DFT results

## the gas-phase ion-pair formation e⁻ + PhOMe → OPh⁻ + CH3⁺ + e⁻, parent molecule: anisole
PBE0-D3(BJ)//ωB97X-D3(BJ) results
remark: not checked against measurements
0 K thermochemical threshold energy: 10.47 eV

## SiMe3(OEt) adsorbed on Si0.5Ge0.5(100)-(2×1), with one H on each dimer atom, coverage 0.82 per nm², intact
HSE06-D3//r2SCAN+rVV10 results
remark: not checked against measurements; one random arrangement of the alloy
adsorption energy (negative if bound): -0.56 eV

## O-bound (ethylcyclopentadienyl)ruthenium fragment from the reaction of (EtCp)2Ru with surface O-H (byproduct EtCpH) on amorphous Ta2O5 having 4.7 OH per nm², reaction Ru(EtCp)* + H2 → RuH* + EtCpH, 1.27 nm² cell
optB88-vdW//r2SCAN+rVV10 results
remark: not checked against measurements; one patch of a glass that a learned potential made; other bonds change too; the slab has a lower form
energy of the adsorbed products relative to the separated reactants: 0.31 eV

## low-density a-InGaZnO4 (ρ = 5.53 g/cm³), O atom (neighbours Ga at 1.81 Å (which has 4 O), Zn at 1.88 Å (4 O), Zn at 1.95 Å (4 O)), defect-free, quenched sample 6
r2SCAN ΔSCF results
remark: not checked against measurements; a learned potential made the glass
oxygen 1s core-level binding energy minus its mean value in the film without defects: -0.38 eV

## product complex for the gas-phase ligand-exchange reaction MoO2Cl2 + AlI3 → MoO2ClI + AlClI2, singlet
ωB97X-D3(BJ) results
relative entropy at 298 K and 1 bar (vs. separated reactants): -174.0 J/(mol K)
r_O–Al (extra reactant–reactant bond): 1.86 Å
Mayer bond order for the additional inter-reactant O-Al bond: 0.65
total Hirshfeld charge of the reactant 1 fragment: 0.01 e

## (11-20) 180° domain wall in wurtzite Al0.833Ga0.167N, the armchair inversion boundary, one random arrangement of 240 sites
r2SCAN on r2SCAN+rVV10 geometries results
remark: not checked against measurements
domain wall energy per unit area: 301 mJ/m²
mean E_b for domain wall motion by one step, wall kept flat: 321 mJ/m²

## the gas-phase dissociation SbCl2I⁺ → SbClI⁺ + Cl
ωB97M-V//ωB97X-D3(BJ) results
remark: not checked against measurements
0 K dissociation energy: 1.79 eV

## InP (F-43m) with Bi on 6.25% of the P sites (1.2×10²¹ cm⁻³), periodic array of neutral dopants, at the undoped r2SCAN+rVV10 lattice
r2SCAN meta-GGA results
remark: not checked against measurements
average relative change in lattice parameter for an unconstrained cell: 0.827 %
doping-induced linear strain coefficient β (ε = βN): 6.75 Å³
calculated change in E_g due only to the lattice strain from the dopants: -0.145 eV

## the gas-phase dissociative electron attachment e⁻ + SiF2(SMe) → SiF(SMe) + F⁻
r2SCAN-D4//ωB97X-D3(BJ) results
remark: not checked against measurements
0 K thermochemical threshold energy: 1.57 eV

## hydroxyl-terminated β-Ga2O3(010), 5.8 terminal OH and 5.8 bridging OH per nm², reaction O-H* + SnI4 → O-SnI3* + HI (first ligand exchange), 1.37 nm² cell
transition-state theory on r2SCAN+rVV10 results
remark: this method missed its lab check on barriers; a higher saddle may lie on the way; the products lie above the transition state
common logarithm of the rate constant in s⁻¹ for going from an intermediate over the barrier at 100 °C: 1.8
common logarithm of the rate constant in s⁻¹ for going from an intermediate over the barrier at 200 °C: 4.2
common logarithm of the rate constant in s⁻¹ for going from an intermediate over the barrier at 300 °C: 5.8
common logarithm of the rate constant in s⁻¹ for going from an intermediate over the barrier at 400 °C: 6.9

## gas-phase ion-pair formation e⁻ + BH3(NHMe2) → BH2(NHMe2)⁺ + H⁻ + e⁻
r2SCAN-D4//ωB97X-D3(BJ) results
remark: not checked against measurements
0 K thermochemical threshold energy: 8.91 eV

## Ca and Ta co-doped wurtzite GaN (25% and 12.5% of cation sites, respectively), stress-free, one quasi-random Ga30Ca12Ta6N48 cell, single domain
DFT-LDA results
remark: not checked against measurements
elastic modulus C11: 206 GPa
elastic modulus C12: 98 GPa
elastic modulus C13: 85 GPa
elastic modulus C33: 160 GPa
elastic modulus C44: 44 GPa

## polar o-phase (Pca21) ZrO2 (100) film with 6 layers of metal ions and vacuum on both sides, polar axis c, with 1 H2O taken up on each face per 26 Å² cell
HSE06 on r2SCAN+rVV10 geometries results
remark: not checked against measurements
total energy referenced to the bulk monoclinic (P21/c) crystal and isolated H2O molecules at T = 0 K: 160.2 meV per cation
parent bulk phase energy with the monoclinic (P21/c) bulk set to zero: 62.7 meV per cation

## Mg:Hf0.5Zr0.5O2 in the antipolar Pbca phase, 3.12 cation% Mg, with compensating V_O on 1.56% of O sites, clamped to the polar phase's (001) plane at -1% biaxial strain, in its own lowest orientation, one quasi-random Zr16Hf15MgO63 cell
r2SCAN+rVV10 results
remark: not checked against measurements
ΔE vs. polar Pca21 film: -18.5 meV per formula unit

## a-SiO2 (free OH areal density 1.4 nm⁻²), one impact of a neutral 25 eV H atom, incident along the normal, aimed at a point 0.1 Å from the highest Si atom, on a line that passes 1.28 Å from O at the top and 1.96 Å from H 0.1 Å above the top, slab at 0 K
r2SCAN molecular dynamics results
remark: not checked against measurements; the pseudopotentials make the closest collision's repulsion too low; one trajectory, not a mean; a learned potential made the glass
no. of slab bonds still broken at the end: 0.00

## ion-pair production in the gas phase (e + CHF2CF2 → C2F4⁺ + H⁻ + e), parent molecule: 1,1,2,2-tetrafluoroethyl radical
B2GP-PLYP-D3(BJ)//ωB97X-D3(BJ) results
remark: not checked against measurements
0 K thermochemical threshold energy: 11.49 eV

## bare TiN(100), reaction MoCl5 → MoCl4* + Cl* at a full inhibitor layer of butylamine (bound by BuNH2 → C4H10N* + ½ H2; 5.6 per nm²), 1.78 nm² cell
rev-vdW-DF2//r2SCAN+rVV10 results
remark: not checked against measurements; from a constrained structure, not a true saddle
ΔE_TS (vs. separated reactants): -0.50 eV
change in transition-state energy due to the inhibitor (inhibited − uninhibited, most favorable site on each): 4.33 eV

## hydroxylated m-HfO2(-111) (2.3 terminal OH and 2.3 μ-OH per nm²), band of the antisymmetric Hf-O stretch of OH bonded to two Hf (mixed with the skeletal bend at Hf bonded to seven O; one mode per cell) at the reacting site after the step O-H* + HfI4 → O-HfI3* + HI, 1.3 nm² cell
DFT (PBEsol) results
remark: not checked against measurements; the product may have lower forms; less sure, as it couples to atoms that were held
integrated IR absorption intensity per cell, polarised along the surface normal: 0.3 km/mol

## neutral aqueous hydrolysis of GeH(GeH3)(SiH3)–SiH3 (a cluster mimicking SiGe) at the Ge–Si bond, 3 further explicit waters, in pure water, direct path with no adduct
PBE0-D3(BJ)/SMD//B3LYP-D4 results
remark: this method missed its lab check
relative Gibbs energy of the pre-reactive complex (25 °C, separated reactants as zero): 17.4 kJ/mol
ΔG‡ of the first step (concerted Ge–O formation and Ge–Si cleavage) measured from the separated reactants at 25 °C: 197.9 kJ/mol
ΔG(INT) relative to isolated reactants (bond cleaved, new group on central atom, T = 25 °C): 188.0 kJ/mol
relative free energy of the product complex (PC) at 25 °C, with the sum of the isolated reactants set to zero: 44.2 kJ/mol

## adsorbate-free Si(100) with buckled Si-Si dimers in a p(2×2) arrangement, N atom (bonded to 2 C and Si, and to Si of the surface) of intact adsorbed SiMe3(NMe2), coverage 0.85 per nm²
HSE06 ΔSCF on r2SCAN+rVV10 geometries results
remark: its lab check passed, but had no case like this
N 1s XPS binding energy referred to the vacuum level of the surface before adsorption and calibrated to a single measured peak: 405.49 eV

## NH2 on an otherwise clean Ru(0001) surface, coverage 0.99 per nm², intact
vdW-DF2 results
shortest bond from adsorbate N to surface Ru: 2.17 Å

## Ge-Ge bond cleavage by H3PO4 in the germanium cluster model GeH2(GeH3)-GeH3 in water, 3 further explicit waters, etchant at 1 mol/L, direct path with no adduct
ωB97M-V/SMD//B3LYP-D4 results
remark: this method missed its lab check
electronic complexation energy (reactant complex minus separated reactants): -31.1 kJ/mol
electronic energy of the first transition state relative to the separated reactants (Ge-O forms, Ge-Ge breaks and H transfer): 114.2 kJ/mol
electronic energy of the reaction intermediate (bond broken, new group bound to the centre) relative to the isolated reactants: 108.7 kJ/mol
electronic energy of TS2 (H transfer) relative to the separated reactants: 110.9 kJ/mol
electronic energy of the post-reactive complex measured from the reactants at infinite separation: -21.6 kJ/mol

## FeAl (space group Pm-3m), slip by [001] on (100)
PBEsol on r2SCAN geometries results
remark: not checked against measurements
unstable stacking energy, atoms relaxed only perpendicular to the fault plane: 2380 mJ/m²

## interstitial H in amorphous In-Ga-Zn oxide (In:Ga:Zn = 1:3:6), mean over samples
DD-PBE0 + transition-state theory with r2SCAN prefactors results
remark: a learned potential made the glass; the activation energy is too high, to judge by measurements
log10 of the defect diffusion coefficient in cm²/s at 100 °C, with the Fermi level at the CBM and trapping at charge -1: -20.9
log10 of the defect diffusion coefficient in cm²/s at 200 °C, with the Fermi level at the CBM and trapping at charge -1: -16.7
log10 of the defect diffusion coefficient in cm²/s at 300 °C, with the Fermi level at the CBM and trapping at charge -1: -14.0
log10 of the defect diffusion coefficient in cm²/s at 400 °C, with the Fermi level at the CBM and trapping at charge -1: -12.1